With PBEsol, we obtain for a (11$\bar{2}$0) slab of AlBN$_{2}$ (thickness: approx. 9 Å, indexing: ordered cell, substitution: In for outermost Al) an IP of 4.25 eV.

With PBEsol, we obtain for Ag$_{2}$AlAs$_{2}$GaI$_{2}$ [No. 5] an atomic volume of 28.1 Å3/atom.

With PBE+D3(BJ), we obtain for a sheet of BiSbTe3 [R3m] (3 layers) (remark: doubtful) an electron affinity of 4.35 eV.

With PBE, we obtain for the (001) facet of GeNiPdSi [No. 11] (film 6.0 angstroms in thickness) a N(E) within ~0.2 eV of E$_{F}$ of 0.527 states/eV per atom.

Calculations on the (11$\bar{2}$0) facet of Hf$_{2}$P$_{2}$S [No. 164] (film 3.8 angstroms in thickness) with PBEsol yield a mean nearest-neighbor separation of 2.456 Å, a distance between the top and bottom atomic planes of the slab of 3.053 Å and a min. internuclear distance of 2.383 Å.

Calculations on a free-standing 2D crystal of Al₂Ga₂Te₂SeS with LDA (remark: doubtful) yield an electron affinity of 4.09 eV.

Calculations on the (100) facet of Cd$_{3}$STe$_{2}$ [No. 119] (film 4.5 angstroms in thickness) with HSE06@PBE yield an IP of 5.81 eV.

With PET-OMat-S (machine-learned potential), we obtain for zincblende BiGa an atomic volume of 33.9 Å3/atom.

Calculations on the (001) facet of MoW [No. 74] (film 8.9 angstroms in thickness) with PBEsol yield a N(E) within ~0.2 eV of E$_{F}$ of 0.856 states/eV per atom.

With PBE+D3(BJ), we obtain for HfPt3Se8 [P2/m] a unit-cell edge length a of 8.123 Å, a b of 3.747 Å, a unit-cell parameter c of 8.544 Å, a calculated density of 8.988 g/cm^3, a mean nearest-neighbor separation of 2.544 Å and a conventional unit-cell parameter β of 97.52 °.

Calculations on In$_{3}$S$_{4}$Sb$_{3}$SeTe$_{4}$ [No. 8] with PBE+D3 yield an enthalpy of formation of -0.38 eV per atom.

Calculations on Pb substituting for Ga (site 1 of 2) in InGa4AlP6 [R3] (1 in 8) with r2SCAN (remark: doubtful) yield a total magnetization of the cell of 0.126 μB and a maximum spin magnetic moment on a single atom of 0.018 μB.

With r2SCAN, we obtain for a Sb-for-Ti substitution ($\mathrm{Sb_{Ti}}$) in anatase O$_{2}$Ti [No. 141] (with 10% antimony) a unit-cell edge length a of 3.816 Å, a unit-cell parameter c of 9.604 Å, an avg. dopant–NN distance (6 neighbors) of 1.972 Å and a ΔV/V (per-atom volumes) of 1.734 %.

Calculations on GeO$_{8}$Si$_{2}$Sn [No. 5] with PBE yield a calculated density of 3.150 g/cm^3, a mean nearest-neighbor separation of 1.684 Å, a unit-cell edge length a of 5.083 Å, a b of 15.72 Å, a unit-cell parameter c of 5.489 Å and a conventional unit-cell parameter β of 115.5 °.

Calculations on a Si-for-As substitution ($\mathrm{Si_{As}}$) (site 1 of 5) in As$_{5}$Ga$_{2}$In$_{4}$Sb [No. 156] (with 6.67% silicon) with PBE+D3(BJ) (remark: doubtful) yield a total magnetization of the cell of 0.004 μB and a maximum spin magnetic moment on a single atom of 0.000 μB.

Calculations on a neutral Ge interstitial in SnSi4C2Ge3 [Cm] (30-atom cell, from the pure elements) with r2SCAN yield a ΔE$_{f}$ of 2.40 eV.